{"formula": "substrate-free Hf0.5Zr0.5O2 film 12 cation layers thick, cut parallel to the (110) plane of the tetragonal P42/nmc crystal", "case": "pristine surface, alternating planes of hafnium and zirconium, indexed using lattice parameters 3.6, 3.6 and 5.2 Å", "xc": "r2SCAN+rVV10", "remark": "not checked against measurements; it may have no barrier to the lower form; only metastable; the k-mesh can miss a band edge", "electron affinity from the bulk CBM, averaged over both surfaces [eV]": 3.15}